| crystal | space group | case | theory | remark | result |
|---|---|---|---|---|---|
| SnScIO6 | #149 | -1.2% isotropic strain within the (0001) plane | r²SCAN | - | lowest optical phonon at the zone centre (negative if imaginary) 47.33 cm⁻¹; mean electronic relative permittivity 4.941; long-wavelength refractive index (mean over directions) 2.223 |
| SrLiAs | #187 | - | PBEsol+D3 | - | formation energy -0.99 eV per atom |
| BaTe | #194 | - | r²SCAN | without LO-TO splitting | highest zone-center phonon 117 cm⁻¹ |
| TaNO | #12 | +2.4% isotropic strain within the (100) plane | r²SCAN | - | static dielectric constant 43.6 |
| Ga2Sc2Y3N7 | #139 | - | HSE12s | - | volume 12.3 Å³ per atom |
| SnPd2Au | #123 | - | PET-OMat-S (machine-learned potential) | - | elastic constant C44 46.68 GPa; Poisson's ratio (Hill average) 0.398; longitudinal speed of sound in a polycrystal 3.698 km/s; transverse speed of sound in a polycrystal 1.523 km/s; elastic Debye temperature 198.4 K |
| MoCs2O2S2 | #15 | -2.4% isotropic strain within the (001) plane | B1WC | - | calculated band gap 3.25 eV |
| GaMn | #221 | - | r²SCAN | without LO-TO splitting | highest zone-center phonon 210 cm⁻¹ |